Calculated properties

We ran RPBE ΔSCF on r2SCAN+rVV10 geometries on a surface Ru atom (bonded to H, 6 Al and 4 Ru, and to C and Hf of the adsorbate; 0.2 Å above the adsorbate-free surface's top heavy atom) beside reacted HfCp(NMe2)3 (split into C11H22HfN3 (on Al and Ru) and H (on Ru)) on clean (110) surface of RuAl (adsorption density 1.00 nm⁻²) (remark: its lab check passed, but had no case like this; other products may be lower) and found that its Ru 3d5/2 binding energy shift relative to the substrate peak is 0.69 eV.